DFT results

We ran LDA on V₂FeCo (P4/mmm) and found that its calculated band gap is 0.00 eV.

We ran HSE12s on MnP-type ZrTe (Pnma) (at 2 GPa) and found that its calculated band gap is 0.00 eV.

When LaFeCuAl₅ (Imm2) (strained +6.75% in shear between [001] and [010]) is calculated with HSE06, the calculated band gap is 0.00 eV.

When Rh₃Ni (R3̄m) is calculated with r2SCAN, the calculated band gap is 0.00 eV.